Q: What does PBEsol give for MnCoNi14 [Amm2, no. 38]?
A: The formation energy from the elements is 0.00 eV per atom.

Q: What does r2SCAN give for Co4CN [Fdd2, no. 43] (remark: doubtful: it includes the strain energy of another functional's geometry)?
A: The formation energy from the elements is 0.17 eV per atom.

Task: estimate the PBEsol result for MgGa2HfO6 [R3, no. 146].
Answer: formation energy from the elements -2.59 eV per atom

Task: estimate the HSE06 result for Ta3Ni4 [I4/mmm].
Answer: formation energy from the elements -0.28 eV per atom

Task: estimate the OFR2 result for Sn3Sb2Se3Te3 [C2/m, no. 12] (remark: doubtful: it includes the strain energy of another functional's geometry).
Answer: formation energy from the elements -0.20 eV per atom

Task: estimate the PET-OMat-S (machine-learned potential) result for Co2Rh3Al3 [P4/mmm].
Answer: formation energy from the elements -0.61 eV per atom

Q: What does r2SCAN give for ScTi2VO6 [R3] (R3 order with 62% unlike pairs)?
A: The formation energy from the elements is -3.24 eV per atom.

Task: estimate the PBEsol result for La3Al4Ge2 [C2/m].
Answer: formation energy from the elements -0.64 eV per atom

Q: What does PBEsol give for ordered FeSn0.8Si0.2 [P4/mmm, no. 123]?
A: The formation energy from the elements is 0.11 eV per atom.

Task: estimate the r²SCAN+rVV10 result for VMn3Te8 [R-3m, no. 166] (remark: doubtful: it includes the strain energy of another functional's geometry).
Answer: formation energy from the elements -0.41 eV per atom

Task: estimate the LDA result for Sn2Pb2HgS5 [Cm, no. 8] (remark: doubtful: it includes the strain energy of another functional's geometry).
Answer: formation energy from the elements -0.58 eV per atom

Task: estimate the r2SCAN result for MoRuSi [Pnma, no. 62].
Answer: formation energy from the elements -0.40 eV per atom

Q: What does HSE06 give for Zr2Cu3AgSn4 [C222, no. 21] (remark: doubtful: it includes the strain energy of another functional's geometry)?
A: The formation energy from the elements is -0.06 eV per atom.

Task: estimate the HSE06 result for FePd6Cu [P4/mmm, no. 123] (remark: doubtful).
Answer: formation energy from the elements -0.24 eV per atom

Q: What does LDA give for YO2 [P42/mnm, no. 136] (remark: doubtful: it includes the strain energy of another functional's geometry)?
A: The formation energy from the elements is -2.80 eV per atom.

Q: What does PBEsol give for ordered TiIn0.8Al0.2 [P4/mmm, no. 123]?
A: The formation energy from the elements is -0.26 eV per atom.

Q: What does PBEsol give for CsVI6 [F-43m, no. 216]?
A: The formation energy from the elements is -0.79 eV per atom.

Task: estimate the PET-OMat-S (machine-learned potential) result for Ca5In [C2/m, no. 12].
Answer: formation energy from the elements -0.14 eV per atom

Task: estimate the r2SCAN result for Mn3As [Pm-3n, no. 223] (remark: doubtful).
Answer: formation energy from the elements -0.04 eV per atom

Q: What does PBEsol give for ordered Zr0.5Ti0.5C [P-3m1, no. 164]?
A: The formation energy from the elements is -0.87 eV per atom.

Task: estimate the SevenNet-l3i5 (machine-learned potential) result for Hf3Ti3S2Se10 [Cm] (remark: doubtful: it includes the strain energy of another functional's geometry).
Answer: formation energy from the elements -1.24 eV per atom

Task: estimate the r2SCAN result for GaAl7P2As6 [Pm, no. 6].
Answer: formation energy from the elements -0.63 eV per atom

Task: estimate the HSE06 result for CoPdNiSi6 [P3m1, no. 156] (remark: doubtful: it includes the strain energy of another functional's geometry).
Answer: formation energy from the elements -0.32 eV per atom

Q: What does r2SCAN give for ScGe2 [Cmcm, no. 63]?
A: The formation energy from the elements is -0.58 eV per atom.

Task: estimate the MACE-MPA-0 (machine-learned potential) result for Pb2HgZn2Te5 [R3m, no. 160].
Answer: formation energy from the elements -0.31 eV per atom

Task: estimate the LDA result for Ba2SnGeO6 [P4/mmm, no. 123].
Answer: formation energy from the elements -2.55 eV per atom

Task: estimate the PBEsol result for ZnHg3Se2Te2 [Cmm2, no. 35].
Answer: formation energy from the elements -0.24 eV per atom

Q: What does MS1 give for CaNi3SiGe3O12 [R-3, no. 148] (remark: doubtful: it includes the strain energy of another functional's geometry)?
A: The formation energy from the elements is -1.68 eV per atom.

Q: What does HSE06 give for Na2RbAsF6 [Fm-3m, no. 225]?
A: The formation energy from the elements is -2.29 eV per atom.

Task: estimate the r2SCAN result for anatase-type SnO2.
Answer: formation energy from the elements -1.78 eV per atom
As measured, SnO2 (tetragonal, P42/mnm) has a formation enthalpy of -581 kJ/mol (293 K).

Task: estimate the MACE-MPA-0 (machine-learned potential) result for FePd5Sb [P4/mmm, no. 123].
Answer: formation energy from the elements -0.24 eV per atom

Q: What does HSE06 give for TiNi2Zn [P4/mmm, no. 123]?
A: The formation energy from the elements is -0.33 eV per atom.